compound	symmetry	case	functional	result
Ti3S3SeTe2	No. 157	-	HSE06+D3(BJ)	electronic DOS in a window of about ±0.2 eV centered on the Fermi energy 0.217 states/eV per atom
HfZrGa2	No. 38	-	GGA-PBEsol	electronic DOS in a window of about ±0.2 eV centered on the Fermi energy 0.560 states/eV per atom; Fermi-surface average of vF 4.384 10⁵ m/s; G_Hill 74.72 GPa; E_Hill 187.8 GPa; direction-averaged Drude plasma frequency 4.125 eV; orientationally averaged ρλ figure of merit 14.07 10⁻¹⁶ Ω m²
ScAg5Si	No. 123	fixed ScPt5Si cell	r²SCAN	electronic DOS in a window of about ±0.2 eV centered on the Fermi energy 0.518 states/eV per atom
RhCo3Pt2	No. 10	-	WC	electronic DOS in a window of about ±0.2 eV centered on the Fermi energy 1.338 states/eV per atom; electron spin polarization in an energy window around EF -35.25 %; highest spin moment of any atom 1.801 μB